crystal  case  method  modulus of the imaginary frequency ω‡ [cm⁻¹]  Rh–C distance for the extra bond between the two reactants [Å]  Mayer bond index of the additional Rh–C bond joining the two reactants  Rh–H distance for the extra bond between the two reactants [Å]  Mayer bond index of the additional Rh–H bond joining the two reactants  net charge of the first reactant fragment from Hirshfeld population analysis [e]
saddle point of the gas-phase RhCl(CO)₂ + CH₃CH(CH₃)OH → Rh(CH₃CH(CH₃)O)(CO)₂ + HCl protolysis step  singlet path  ωB97X-D3(BJ)  72  2.38  0.20  2.05  0.15  -0.06